Simulation summary

r2SCAN predicts that an iron atom occupying a nickel lattice site in hexagonal HfNiP in P-6m2, hexagonal (sublattice concentration 1/12) has a density of electronic states g(E) within roughly 0.4 eV on either side of the Fermi level of 0.446 states/eV per atom.
HSE06 gives a neutral Ta-on-Mo antisite in Zr2TaMoC4 in P1 (32-atom cell) a density of electronic states g(E) within roughly 0.4 eV on either side of the Fermi level of 0.266 states/eV per atom.
OFR2 predicts that the neutral titanium vacancy (site 1 of 5) in orthorhombic Ti12InSn3 in Pmmm, orthorhombic (32-atom simulation cell, with respect to the elemental phases) (remark: doubtful: it includes the strain energy of another functional's geometry) has an E_f of 1.74 eV.
HSE06 predicts that triclinic SrHfV2O8 in P-1, triclinic has a cell parameter a of 8.870 angstrom, a lattice parameter b of 5.718 angstrom and a unit-cell parameter c of 7.348 angstrom.
r2SCAN predicts that a bromine atom occupying a carbon lattice site in V2GaC MAX phase (sublattice concentration 1/8) has a density of electronic states g(E) within roughly 0.4 eV on either side of the Fermi level of 0.631 states/eV per atom.
GAM predicts that tetragonal ordered Mg0.4Zn0.6S(100) in I-4m2, tetragonal (t_film = 5.8 Å) has an ionisation energy of 5.92 eV.
SevenNet-0 (machine-learned potential) predicts that the neutral oxygen vacancy (next to 1 Mg and 2 Ti) in orthorhombic SrMg2Ti2O7 in Imm2, orthorhombic (24-atom simulation cell, with respect to the elemental phases) has an E_f of 5.47 eV.
PBEsol predicts that an iron atom occupying a nickel lattice site in tetragonal Ir2CoNiAl4 in P4/mmm, tetragonal (sublattice concentration 1/4) has a density of electronic states g(E) within roughly 0.4 eV on either side of the Fermi level of 0.397 states/eV per atom, a spin polarization around the Fermi energy of 6.74 %, a total magnetic moment per cell of 1.762 Bohr magnetons and a maximum local spin moment of 0.396 Bohr magnetons.
N12 predicts that the (11-20) surface of BaNi2Si in R-3m (12.0 Å film) has a density of electronic states g(E) within roughly 0.2 eV on either side of the Fermi level of 0.670 states/eV per atom.
r2SCAN+rVV10 gives tetragonal Zr4CoPd in P4/mcc, tetragonal a cell volume per atom of 19.0 Å^3/atom.
PBEsol gives trigonal rubidium hexafluorohafnate(11-20) in P-3m1, trigonal (t_film = 12.2 Å) an ionisation energy of 8.15 eV.
HSE06 gives neutral antisite antimony on the boron sublattice (next to 2 P and 2 Sb) in tetragonal B4P2AsSb in P-4m2, tetragonal (32-atom supercell) a calculated energy gap between occupied and unoccupied states of 0.000 eV.
rev-vdW-DF2 gives a lead atom occupying a gallium lattice site in rhombohedral HfZn3Ga3 in R-3m, rhombohedral (sublattice concentration 1/12) a density of electronic states g(E) within roughly 0.4 eV on either side of the Fermi level of 0.265 states/eV per atom.
PBEsol gives YMn7O12 in Im-3 (remark: not the ground state) a density of electronic states g(E) within roughly 0.4 eV on either side of the Fermi level of 0.524 states/eV per atom, a spin polarization around the Fermi energy of -29.14 % and a maximum local spin moment of 3.390 Bohr magnetons.
r2SCAN predicts that neutral antisite tellurium on the cadmium sublattice (site 1 of 4) in trigonal Cd2ZnS2Te in P3m1, trigonal (36-atom simulation cell, with respect to the elemental phases) has an E_f of 2.95 eV.
mBEEF gives a magnesium atom occupying a silver lattice site in cubic Rb2AgFeF6 in Fm-3m, cubic (sublattice concentration 1/4) (remark: not the ground state; doubtful) a total magnetic moment per cell of 19 Bohr magnetons.